Calculated properties

Formula; Symmetry; Case; Method; Result
C2As2F12N2Te4; P21/c; at a pressure of 1 GPa; HISS; computed minimum direct band gap 2.110 eV
UCd2O5; C2/c; +1% (001) biaxial strain; HISS+SOC; "computed minimum direct band gap 4.506 eV; hole effective mass (harmonic mean over directions) 2.513 mₑ"